## CoSi2 (fluorite, C1), Σ11 (113)[1-10] symmetric tilt GB, Mo on Si site, one solute per 0.94 nm² of boundary area
DFT-PBEsol results
remark: not checked against measurements
segregation energy from a substitutional site in bulk CoSi2 (negative if bound) (most stable site): -0.24 eV